DFT results

Compound  Space group  Case  Theory  Remark  Result  measured
SrAu₂GaSn  Imm2  -  PBEsol+D3  doubtful: it includes the strain energy of another functional's geometry  E_form -0.58 eV atom⁻¹  -
Pt₃TeSSe₄  P3m1  +2% biaxial strain in the (0001) plane  HSE06+D3(BJ)  -  computed VBM–CBM gap 0.00 eV  -
Mn₃FeRh₂  P4/mmm  -  SevenNet-0 (machine-learned potential)  -  volume per atom 12.5 A^3/atom  -
RbZnAuS₂  Cmme  -  MACE-MPA-0 (machine-learned potential)  -  E_form -0.77 eV atom⁻¹  -
Ba2AlIn3Se4Te4  Pm  -  GGA-PBEsol  -  mean high-frequency relative permittivity 7.474; mean long-wavelength refractive index 2.734  -
TaP  I4₁md  -  HSE  -  highest Γ-point phonon frequency of the simulation cell 423.3 cm⁻¹  -
K2MgGeSe3S  Cm  -  vdW-DF2  -  energy of mixing ΔE_mix (reference states: K₂MgGeSe₄ and K₂MgGeS₄, both in space group I4̄2m) 4.677 meV per atom  -
Cu3Au-type TiIr₃  -  -  r²SCAN  -  electronic DOS in a window of about ±0.2 eV centered on the Fermi energy 0.648 states/eV per atom; mean magnitude of the group velocity on the Fermi surface 4.910 10⁵ m/s  -
Zr₃Sb  Pmmn  -  optB86b-vdW  doubtful: it includes the strain energy of another functional's geometry  E_form -0.40 eV atom⁻¹  -
RbNaLiAs  R3m  -  GGA-PBEsol  without LO-TO splitting  top zone-centre optical mode 311 cm⁻¹  -
WN₂  P6̄m2  +1.2% biaxial strain in the (10-10) plane  r²SCAN  without LO-TO splitting  top zone-centre optical mode 1022 cm⁻¹  -
Ca₂La₂Zn  Cmcm  -  BLYP  -  electronic DOS in a window of about ±0.4 eV centered on the Fermi energy 1.254 states/eV per atom  -
Sn4SiGe3  Pmm2  +6.75% shear strain between [001] and [100]  PET-MAD-S 1.6 (machine-learned potential)  without LO-TO splitting  top zone-centre optical mode 349 cm⁻¹  -
ZnPbSn₂P₃Sb  P1  +0.5% biaxial strain in the (100) plane  GAM  without LO-TO splitting  top zone-centre optical mode 312 cm⁻¹  -
CsAgMgTe₂  I4̄m2  +3% uniaxial strain along [100]  r2SCAN+rVV10  -  strain-induced change in total energy 4.045 meV per atom; uniaxial stress σ (positive in tension) 1.317 GPa  -
Ir2Bi2SeS  P21  -  HSE  -  computed VBM–CBM gap 1.27 eV  -
CaLa3  P-6m2  -  HSE12s  doubtful  mean magnitude of the group velocity on the Fermi surface 2.149 10⁵ m/s  -
Hf₆PtAl₂  P6̄2m  -2% biaxial strain in the (11-20) plane  rMS-RPBEl  -  electronic DOS in a window of about ±0.2 eV centered on the Fermi energy 0.815 states/eV per atom; strain-induced change in total energy 11.51 meV per atom; mean biaxial stress (tension positive) -4.649 GPa  -
Fe₂Ga₂Ge  P3̄m1  -  HSE  not the ground state  electronic DOS in a window of about ±0.2 eV centered on the Fermi energy 0.329 states/eV per atom; spin polarization ratio near the Fermi energy -1.19 %; largest atomic spin magnetic moment 2.892 μ_B  -
chalcopyrite CuBS₂  -  +0.75% biaxial strain in the (100) plane  WC  -  volume per atom 14.0 A^3/atom  -
o-HfO₂  Pca2₁  -  HSE  -  computed direct gap Eg,dir 6.253 eV  HfO2 (phase not stated): smallest direct gap 5.9 eV
Ni4AuCuSn2  Amm2  -  GGA-PBEsol  -  E_form -0.13 eV atom⁻¹  -
Na₂GeMoN₄  I4̄  -1.6% uniaxial strain along [001]  r²SCAN  -  frequency of the lowest Γ-point optical mode (negative values denote imaginary frequencies) 124.8 cm⁻¹; mean high-frequency relative permittivity 5.228; mean long-wavelength refractive index 2.287; ne − no 0.004  -
NiCo  Fddd  -  r2SCAN+rVV10  -  volume per atom 10.5 A^3/atom  -